Calculated properties

formula, system, theory, Hirshfeld atomic charge of Ga [e], Hirshfeld charge of the methyl ligand [e], lowest charge on any coordinated OH group from Hirshfeld population analysis [e], most positive Hirshfeld partial charge on a single hydroxide ligand [e]
gaseous GaMe(OH)2, name: dihydroxo(methyl)gallium, ωB97X-D3(BJ), 0.61, -0.11, -0.26, -0.25